Simulation summary

compound & space group & system & functional & remark & result \\
\hline
baddeleyite-type hafnium oxide & - & oxygen vacancy adjacent to a nitrogen dopant on an oxygen site, on the O site with 4 Hf neighbours at a mean 2.20 Å and the O site with 4 Hf neighbours at a mean 2.20 Å, net spin 1 μB at charge 0 and 0 μB at charge -1, in a metastable form at charge 0 & HSE06 & the host also self-traps holes; such barriers missed their lab check, and real ones can be far lower & non-radiative hole-capture barrier by Marcus theory, starting from charge state -1 2.37 eV \\
alpha-quartz silica & P3$_{2}$21, No. 154 & zirconium dopant on a silicon site adjacent to a zirconium dopant on a silicon site, net spin 0 μB at charge 0 and 1 μB at charge -1, in a metastable form at charge 0 & DD-r2SCAN & the same atoms are lower as another defect; the pair isn't bound at some charges; the carrier changes its orbital on the way; such barriers missed their lab check, and real ones can be far lower & ΔE$_{b}$ for e⁻ capture (Marcus), initial charge state 0 0.00 eV \\